Calculated properties

Task: estimate the AM05 result for Hg substituting for B in cristobalite-type BPO4 (I-4) (1 in 8).
Answer: total magnetic moment per cell 1 Bohr magnetons and largest on-site spin moment 0.186 Bohr magnetons